- a Ga dangling bond (backed by two As and one O) with added H near the interface of Al2O3 on Ga-terminated GaAs(001), 0.7 Å into the GaAs from interface 1, the upper cation-terminated (001) face of GaAs against Al2O3: DFT-HSE06 (remark: one site in one model; a lower structure may be missing; not checked against measurements) binding energy (positive if bound) relative to interstitial H 8.1 Å into the GaAs (Fermi level at the VBM of GaAs) 0.53 eV, binding energy (positive if bound) relative to interstitial H 8.1 Å into the GaAs (Fermi level at mid-gap of GaAs) 1.78 eV, binding energy (positive if bound) relative to interstitial H 8.1 Å into the GaAs (Fermi level at the CBM of GaAs) 1.88 eV